Computed values

When Te on C's site in C in Fd-3m (charge +1, 1 unpaired electron, no free-carrier scattering, 1e20 defects/cm³) is calculated with PBEsol (partly with r2SCAN force constants) + T-matrix and Boltzmann transport (remark: the same calculation in r2SCAN missed its lab check on dopants that give free carriers; leaves out scattering by the defect's spin or reorientation; from a small supercell, whose images affect the defect strongly), the lattice thermal conductivity κ_L at 200 K is 380 W/(m·K), the lattice thermal conductivity κ_L at 400 K is 332 W/(m·K) and the lattice thermal conductivity κ_L at 600 K is 323 W/(m·K).
When a Cr interstitial in w-aluminium nitride (orientation-averaged, defect charge +3, spin moment 3 μ_B, concentration 1·10²⁰ cm⁻³, neglecting scattering by free electrons and holes) is calculated with r2SCAN + T-matrix and Boltzmann transport (remark: this method missed its lab check on dopants that give free carriers; the defect's scattering is probably a little low; leaves out scattering by the defect's spin or reorientation), the lattice thermal conductivity κ_L at 200 K is 215 W/(m·K), the lattice thermal conductivity κ_L at 400 K is 111 W/(m·K) and the lattice thermal conductivity κ_L at 600 K is 79.0 W/(m·K).
We ran PBEsol (partly with r2SCAN force constants) + T-matrix and Boltzmann transport on Pb replacing Zn in wurtzite zinc monoxide in P6₃mc (direction-averaged, at a neutral defect density of 1e20 cm^-3) (remark: the same calculation in r2SCAN missed its lab check) and found that its lattice thermal conductivity κ_L at 200 K is 33.4 W/(m·K), its lattice thermal conductivity κ_L at 400 K is 19.1 W/(m·K) and its lattice thermal conductivity κ_L at 600 K is 13.0 W/(m·K).
When Bi on In's site in bixbyite In2O3 in Ia-3 (C2-symmetric In site, charge +2, no free-carrier scattering, 1e20 defects/cm³) is calculated with HSE06 (partly with r2SCAN force constants) + T-matrix and Boltzmann transport (remark: the same calculation in r2SCAN missed its lab check on dopants that give free carriers; the defect's scattering is probably a little low), the lattice thermal conductivity κ_L at 200 K is 19.0 W/(m·K), the lattice thermal conductivity κ_L at 400 K is 8.68 W/(m·K) and the lattice thermal conductivity κ_L at 600 K is 5.93 W/(m·K).
We ran HSE06 (partly with r2SCAN force constants) + T-matrix and Boltzmann transport on Sn replacing Te in zinc-blende ZnTe (defects of charge -2 at 1 × 10²⁰ cm⁻³, no scattering by free electrons or holes) (remark: the same calculation in r2SCAN missed its lab check on dopants that give free carriers; the defect's scattering is probably a little low; the change in the bonds probably reaches beyond the atoms calculated) and found that its lattice thermal conductivity κ_L at 200 K is 18.9 W/(m·K), its lattice thermal conductivity κ_L at 400 K is 9.93 W/(m·K) and its lattice thermal conductivity κ_L at 600 K is 6.42 W/(m·K).